Calculated properties

1. bare (10-10)-oriented GaN surface, ordered monolayer of the carboxylic acid C8H8O2 (R-COOH → RCOO* + H*, R = benzyl, H* on a surface anion), packing density 4.06 molecules/nm², 2 per supercell: r²SCAN+rVV10 on rev-vdW-DF2 geometries (remark: not checked against measurements) energy of reaction per attached molecule starting from the unfunctionalised substrate and the gas (negative if downhill) -3.80 eV
2. bare Ni(111), ordered monolayer of the carboxylic acid C12H24O3 (R-COOH → RCOO* + ½ H2, R = 11-hydroxyundecyl), 4.81 molecules per nm², 1 per cell: rev-vdW-DF2 (remark: not checked against measurements) energy of reaction per attached molecule starting from the unfunctionalised substrate and the gas (negative if downhill) -1.79 eV, grafting energy per unit area from the vapour onto the ungrafted surface (negative = favourable) -8.6 eV/nm², work function of the bare surface 5.36 eV